Simulation summary

Within r2SCAN+rVV10, ordered Ba₀.₅Sr₀.₅As₂ (Pm) is found to have a formation energy of -0.94 eV/atom.

Within r2SCAN meta-GGA, Bi₂SmO₄Br (P4/mmm) is found to have a formation energy of -2.15 eV/atom.

Within r2SCAN meta-GGA, Zn₄RbAs₃ (P4/mmm) is found to have a formation energy of -0.39 eV/atom.

Within r2SCAN+rVV10, InSeS (P2₁/c) is found to have a formation energy of -0.52 eV/atom.

NASICON-type AgSn₂P₃O₁₂ was studied in r2SCAN meta-GGA, where its formation energy equals -2.07 eV/atom.

Hg₂GeO₄ (Fddd) was studied in r2SCAN meta-GGA, where its formation energy equals -1.01 eV/atom.

Within r2SCAN+U, WAlSr₂O₆ (I4/mmm) is found to have a formation energy of -3.04 eV/atom.

NdHO (P4/nmm) was studied in r2SCAN meta-GGA, where its formation energy equals -2.34 eV/atom.

In₂Mg₂Se₅ (P3̄m1) was studied in r2SCAN+rVV10, where its formation energy equals -1.03 eV/atom.

As measured, FeSe2 (phase not stated) has a formation enthalpy of -0.3755 eV/atom (298.15 K, derived from measured decomposition enthalpy at 857 K, decomposition calorimetry). FeSe₂ (Pa3̄) was studied in r2SCAN meta-GGA, where its formation energy equals -0.27 eV/atom.

Ir₂BiO₆ (P3̄1m) was studied in r2SCAN meta-GGA, where its formation energy equals -0.94 eV/atom.

Within r2SCAN+rVV10, HgBeTe2 (Pna21) is found to have a formation energy of -0.30 eV/atom.

Cd2SeS (I-42d) was studied in r2SCAN+rVV10, where its formation energy equals -0.75 eV/atom.

MgSb₂S₄ (C2/m) was studied in r2SCAN+rVV10, where its formation energy equals -0.70 eV/atom.

In experiments on GaAgS2 (I-42d), the formation enthalpy is -302.8 kJ/mol (298 K, EMF). GaAgS₂ (Pna2₁) was studied in r2SCAN meta-GGA, where its formation energy equals -0.63 eV/atom.

GdZrF7 (P21) was studied in r2SCAN meta-GGA, where its formation energy equals -4.18 eV/atom.

V₂CrCsO₇ (P2/c) was studied in r2SCAN+U, where its formation energy equals -2.39 eV/atom.

V₄MgO₉ (P4/n) was studied in r2SCAN+U, where its formation energy equals -2.52 eV/atom.

La3Re2O9 (P-1) was studied in r2SCAN meta-GGA, where its formation energy equals -2.90 eV/atom.

Measurements on AgSCN (thiocyanate, C2/c) find a formation enthalpy of 21 kcal/mol (298 K). Within r2SCAN meta-GGA, orthorhombic AgSCN (Pnnm) is found to have a formation energy of 0.22 eV/atom.

ZrCu₂Ba₂S₅ (C2/m) was studied in r2SCAN meta-GGA, where its formation energy equals -1.68 eV/atom.

Within r2SCAN+U, VLi₂F₆ (P4₂/mnm) is found to have a formation energy of -3.15 eV/atom.

Experiment gives BaBr2·2H2O (C2/c) a formation enthalpy of -1365 kJ/mol for BaBr2(H2O)2 (monoclinic, 298 K). BaBr₂·2H₂O (C2/c) was studied in r2SCAN meta-GGA, where its formation energy equals -1.57 eV/atom.

Within r2SCAN meta-GGA, CsNa2Cl3·2H2O (C2/c) is found to have a formation energy of -1.60 eV/atom.